Calculated properties

4H-SiC [P63mc], N on C's site next to a vacancy of Si, in its lowest form at each charge; HSE06 (remark: not checked against measurements); algebraically smallest eigenvalue of Pij, the elastic dipole tensor, in the -2 charge state with EF at the valence-band edge (positive if the crystal expands) -4.6 eV; P2 (principal elastic dipole components ordered P1 ≤ P2 ≤ P3, positive = expansive), q = -2, EF = E_VBM 2.9 eV; largest principal value of the elastic dipole tensor in charge state -2 with the Fermi level at the VBM (positive for lattice expansion) 6.8 eV
InGaZnO4 [P2/m], Zn on In's site, with its cations ordered, in its lowest form at each charge; DD-r2SCAN (remark: the supercell may bias an open shell's anisotropy; not checked against measurements); lowest principal elastic dipole moment at charge 0 (positive sign: defect expands the lattice) -9.0 eV; middle principal value of the elastic dipole tensor Pij at q = 0 (positive = expands the crystal) -7.6 eV; largest eigenvalue of the defect force-dipole tensor at charge 0 (positive when the defect expands the lattice) -2.4 eV
beta-Si₃N₄, point defect Auᵢ, in the lowest-energy configuration along its migration path; HSE06 (remark: not checked against measurements); algebraically smallest eigenvalue of Pij, the elastic dipole tensor, in the -1 charge state with EF at the valence-band edge (positive if the crystal expands) 7.0 eV; P2 (principal elastic dipole components ordered P1 ≤ P2 ≤ P3, positive = expansive), q = -1, EF = E_VBM 8.8 eV; largest principal value of the elastic dipole tensor in charge state -1 with the Fermi level at the VBM (positive for lattice expansion) 8.8 eV
sinoite (Si₂N₂O), V_O-Hᵢ pair, energetically preferred configuration in each charge state; HSE06 (remark: the supercell may bias an open shell's anisotropy; not checked against measurements); algebraically smallest eigenvalue of Pij, the elastic dipole tensor, in the -2 charge state with EF at the valence-band edge (positive if the crystal expands) -6.5 eV; P2 (principal elastic dipole components ordered P1 ≤ P2 ≤ P3, positive = expansive), q = -2, EF = E_VBM 2.0 eV; largest principal value of the elastic dipole tensor in charge state -2 with the Fermi level at the VBM (positive for lattice expansion) 5.9 eV
diamond (C), point defect Ti_C, energetically preferred configuration in each charge state; HSE06; algebraically smallest eigenvalue of Pij, the elastic dipole tensor, in the +1 charge state with EF at the valence-band edge (positive if the crystal expands) 14.7 eV; P2 (principal elastic dipole components ordered P1 ≤ P2 ≤ P3, positive = expansive), q = +1, EF = E_VBM 37.8 eV; largest principal value of the elastic dipole tensor in charge state +1 with the Fermi level at the VBM (positive for lattice expansion) 45.4 eV
Si-I, point defect Cl_Si, energetically preferred configuration in each charge state; r²SCAN; algebraically smallest eigenvalue of Pij, the elastic dipole tensor, in the +2 charge state with EF at the valence-band edge (positive if the crystal expands) 4.6 eV; P2 (principal elastic dipole components ordered P1 ≤ P2 ≤ P3, positive = expansive), q = +2, EF = E_VBM 7.6 eV; largest principal value of the elastic dipole tensor in charge state +2 with the Fermi level at the VBM (positive for lattice expansion) 8.3 eV
quartz (SiO₂) [P3₂21], point defect Pd_Si, energetically preferred configuration in each charge state; DD-r2SCAN (remark: the supercell may bias an open shell's anisotropy; not checked against measurements); algebraically smallest eigenvalue of Pij, the elastic dipole tensor, in the -1 charge state with EF at the valence-band edge (positive if the crystal expands) 1.5 eV; P2 (principal elastic dipole components ordered P1 ≤ P2 ≤ P3, positive = expansive), q = -1, EF = E_VBM 2.1 eV; largest principal value of the elastic dipole tensor in charge state -1 with the Fermi level at the VBM (positive for lattice expansion) 8.2 eV
cubic Y2O3 [Ia-3], Zr on Y's site, in its lowest form at each charge; DD-r2SCAN (remark: not checked against measurements); algebraically smallest eigenvalue of Pij, the elastic dipole tensor, in the -1 charge state with EF at the valence-band edge (positive if the crystal expands) -3.8 eV; P2 (principal elastic dipole components ordered P1 ≤ P2 ≤ P3, positive = expansive), q = -1, EF = E_VBM 0.4 eV; largest principal value of the elastic dipole tensor in charge state -1 with the Fermi level at the VBM (positive for lattice expansion) 2.7 eV
hexagonal GaN, point defect V_Ga, energetically preferred configuration in each charge state; r²SCAN (remark: not checked against measurements); algebraically smallest eigenvalue of Pij, the elastic dipole tensor, in the -1 charge state with EF at the valence-band edge (positive if the crystal expands) 0.9 eV; P2 (principal elastic dipole components ordered P1 ≤ P2 ≤ P3, positive = expansive), q = -1, EF = E_VBM 1.0 eV; largest principal value of the elastic dipole tensor in charge state -1 with the Fermi level at the VBM (positive for lattice expansion) 6.4 eV
zinc-blende SiGe [F-43m], Cu on Si's site, an ordered alloy, in its lowest form at each charge; DD-r2SCAN (remark: the spin is unsure; not checked against measurements); algebraically smallest eigenvalue of Pij, the elastic dipole tensor, in the -1 charge state with EF at the valence-band edge (positive if the crystal expands) -9.3 eV; P2 (principal elastic dipole components ordered P1 ≤ P2 ≤ P3, positive = expansive), q = -1, EF = E_VBM 2.8 eV; largest principal value of the elastic dipole tensor in charge state -1 with the Fermi level at the VBM (positive for lattice expansion) 2.8 eV
hexagonal La₂O₃ [P3̄m1], point defect Zn_La, energetically preferred configuration in each charge state; DD-r2SCAN (remark: not checked against measurements); algebraically smallest eigenvalue of Pij, the elastic dipole tensor, in the -1 charge state with EF at the valence-band edge (positive if the crystal expands) -5.7 eV; P2 (principal elastic dipole components ordered P1 ≤ P2 ≤ P3, positive = expansive), q = -1, EF = E_VBM -5.7 eV; largest principal value of the elastic dipole tensor in charge state -1 with the Fermi level at the VBM (positive for lattice expansion) 0.1 eV
fcc Ag, Ti_Ag-V_Ag pair, in the lowest-energy configuration along its migration path; RPBE (remark: a rival form or path lies close; the same calculation in PBEsol missed its lab check); minimum principal component of the elastic dipole tensor (positive = expansive) -2.4 eV; intermediate eigenvalue of the elastic dipole tensor (positive for lattice expansion) -2.3 eV; P1 (elastic dipole principal values ordered P1 ≥ P2 ≥ P3, positive for dilatation of the crystal) -2.3 eV
rutile SnO2 [P42/mnm], vacancy of O next to a vacancy of Sn, in its lowest form at each charge; r²SCAN (remark: not checked against measurements); algebraically smallest eigenvalue of Pij, the elastic dipole tensor, in the -2 charge state with EF at the valence-band edge (positive if the crystal expands) 2.6 eV; P2 (principal elastic dipole components ordered P1 ≤ P2 ≤ P3, positive = expansive), q = -2, EF = E_VBM 5.4 eV; largest principal value of the elastic dipole tensor in charge state -2 with the Fermi level at the VBM (positive for lattice expansion) 14.6 eV
theta-Al₂O₃, V_Al-V_O pair, energetically preferred configuration in each charge state; DD-r2SCAN (remark: the supercell may bias an open shell's anisotropy; not checked against measurements); lowest principal elastic dipole moment at charge 0 (positive sign: defect expands the lattice) -10.1 eV; middle principal value of the elastic dipole tensor Pij at q = 0 (positive = expands the crystal) -6.3 eV; largest eigenvalue of the defect force-dipole tensor at charge 0 (positive when the defect expands the lattice) 3.6 eV
rock-salt ZrN [Fm3̄m], S_N-V_N pair, in the lowest-energy configuration along its migration path; RPBE (remark: a rival form or path lies close; not checked against measurements); minimum principal component of the elastic dipole tensor (positive = expansive) 16.8 eV; intermediate eigenvalue of the elastic dipole tensor (positive for lattice expansion) 17.5 eV; P1 (elastic dipole principal values ordered P1 ≥ P2 ≥ P3, positive for dilatation of the crystal) 18.8 eV
HfSiO4 [I41/amd], B on Si's site next to interstitial H, in its lowest form at each charge; HSE06 (remark: not checked against measurements); lowest principal elastic dipole moment at charge 0 (positive sign: defect expands the lattice) -9.7 eV; middle principal value of the elastic dipole tensor Pij at q = 0 (positive = expands the crystal) -6.1 eV; largest eigenvalue of the defect force-dipole tensor at charge 0 (positive when the defect expands the lattice) 3.7 eV
L12 Al₃Sc, point defect Ti_Al; RPBE (remark: not checked against measurements); minimum principal component of the elastic dipole tensor (positive = expansive) 2.1 eV; intermediate eigenvalue of the elastic dipole tensor (positive for lattice expansion) 2.1 eV; P1 (elastic dipole principal values ordered P1 ≥ P2 ≥ P3, positive for dilatation of the crystal) 5.3 eV
diamond-cubic Ge [Fd3̄m], point defect Y_Ge, energetically preferred configuration in each charge state; DD-r2SCAN; algebraically smallest eigenvalue of Pij, the elastic dipole tensor, in the +1 charge state with EF at the valence-band edge (positive if the crystal expands) -6.2 eV; P2 (principal elastic dipole components ordered P1 ≤ P2 ≤ P3, positive = expansive), q = +1, EF = E_VBM 13.3 eV; largest principal value of the elastic dipole tensor in charge state +1 with the Fermi level at the VBM (positive for lattice expansion) 13.3 eV
beta-Ga2O3 [C2/m], Mn on Ga's site, in its lowest form at each charge; HSE06 (remark: the supercell may bias an open shell's anisotropy; not checked against measurements); lowest principal elastic dipole moment at charge 0 (positive sign: defect expands the lattice) -0.6 eV; middle principal value of the elastic dipole tensor Pij at q = 0 (positive = expands the crystal) 0.3 eV; largest eigenvalue of the defect force-dipole tensor at charge 0 (positive when the defect expands the lattice) 5.2 eV
α-quartz GeO2 [P3121], interstitial Cu, in the lowest form on its migration path; HSE06 (remark: not checked against measurements); algebraically smallest eigenvalue of Pij, the elastic dipole tensor, in the +1 charge state with EF at the valence-band edge (positive if the crystal expands) 1.0 eV; P2 (principal elastic dipole components ordered P1 ≤ P2 ≤ P3, positive = expansive), q = +1, EF = E_VBM 1.9 eV; largest principal value of the elastic dipole tensor in charge state +1 with the Fermi level at the VBM (positive for lattice expansion) 3.6 eV
wurtzite ZnO [P6₃mc], N_O-Hᵢ pair, energetically preferred configuration in each charge state; DD-r2SCAN (remark: not checked against measurements); lowest principal elastic dipole moment at charge 0 (positive sign: defect expands the lattice) -0.2 eV; middle principal value of the elastic dipole tensor Pij at q = 0 (positive = expands the crystal) 4.1 eV; largest eigenvalue of the defect force-dipole tensor at charge 0 (positive when the defect expands the lattice) 4.7 eV
monoclinic HfO₂, V_O-V_O pair, energetically preferred configuration in each charge state; HSE06 (remark: the pair may not be bound; not checked against measurements); algebraically smallest eigenvalue of Pij, the elastic dipole tensor, in the +2 charge state with EF at the valence-band edge (positive if the crystal expands) -4.5 eV; P2 (principal elastic dipole components ordered P1 ≤ P2 ≤ P3, positive = expansive), q = +2, EF = E_VBM -1.0 eV; largest principal value of the elastic dipole tensor in charge state +2 with the Fermi level at the VBM (positive for lattice expansion) 6.1 eV
monoclinic ZrO₂ [P2₁/c], point defect Cᵢ, in the lowest-energy configuration along its migration path; PBEsol (remark: a rival form or path lies close; not checked against measurements); algebraically smallest eigenvalue of Pij, the elastic dipole tensor, in the +4 charge state with EF at the valence-band edge (positive if the crystal expands) 9.7 eV; P2 (principal elastic dipole components ordered P1 ≤ P2 ≤ P3, positive = expansive), q = +4, EF = E_VBM 12.5 eV; largest principal value of the elastic dipole tensor in charge state +4 with the Fermi level at the VBM (positive for lattice expansion) 22.1 eV
HfZrO4 [Pc], interstitial N, an ordered alloy, in its lowest form at each charge; DD-r2SCAN (remark: not checked against measurements); algebraically smallest eigenvalue of Pij, the elastic dipole tensor, in the -1 charge state with EF at the valence-band edge (positive if the crystal expands) 3.7 eV; P2 (principal elastic dipole components ordered P1 ≤ P2 ≤ P3, positive = expansive), q = -1, EF = E_VBM 5.4 eV; largest principal value of the elastic dipole tensor in charge state -1 with the Fermi level at the VBM (positive for lattice expansion) 12.3 eV